Formula, Space group, System, Method, Remark, Result
wurtzite-derived BeSiN2 (100), -, 7.5 Å film, BEEF-vdW, -, ionization potential (IP) 5.97 eV
CsRbLa2O4 (11-20), P-6m2, 9.3 Å film, HSE06, -, average nearest-neighbor distance 2.452 Å; separation of the film's two opposite outermost atomic planes 9.270 Å; shortest interatomic contact 2.253 Å
CrAl8 (001), I4/mmm, 3.9 Å film, r²SCAN+rVV10, -, electron work function 4.53 eV
ScZrRuIr (110), F-43m, 6.8 Å film, PET-OMAD-S (machine-learned potential), -, γ_surf 2.10 J m-2
CaPdSeO6 (11-20), P312, 10.0 Å film, MS-PBEl, -, ionization potential (IP) 6.20 eV
HfZrSn2Se8, P3m1, "Sb substituting for Sn (site 1 of 2), 1 in 6", rVV10, -, ΔE_sub 0.63 eV
ZrRh5In4, P4/mmm, "(110) surface, 9.2 Å film", PBEsol, -, density of states N(E) averaged over approximately EF ± 0.2 eV 0.448 states/eV per atom
Zr2AsN (110), P4/mmm, 7.6 Å film, rev-vdW-DF2, -, electron work function 3.78 eV
CdIn2O4, I41/amd, "substitutional Nb impurity at the In site, 1 in 8", PBEsol, "doubtful: differences from other cells or methods may come from unequal k-meshes, smearings or other settings", highest spin moment of any atom 0.078 μ_B
SbAlTe3, P-1, "(001) surface, 21.5 Å film", SCAN+rVV10, doubtful: it includes the strain energy of another functional's geometry, γ_surf 0.15 J m-2
MgCu2GeSe4 (100), I-42m, 14.3 Å film, HSE06, -, average nearest-neighbor distance 2.367 Å; separation of the film's two opposite outermost atomic planes 14.60 Å; shortest interatomic contact 2.248 Å
Ti5Nb3C2N6, Pm, -, r²SCAN+SOC, -, density of states N(E) averaged over approximately EF ± 0.4 eV 0.384 states/eV per atom